Simulation summary

Compound & Symmetry & Case & Theory & Remark & Result \\
\hline
hafnium molybdenum nitride (Hf2MoN3) & P-3m1, trigonal & under biaxial strain of +2.4% in the (0001) plane & GGA-PBEsol & - & electronic density of states near the Fermi level (within about 0.2 eV) 0.492 states/eV per atom \\
indium gallium aluminum phosphide (In2GaAl2P5) & Cm, monoclinic & - & GFN1-xTB (tight binding) & without LO-TO splitting & top zone-centre optical mode 397 cm^-1 \\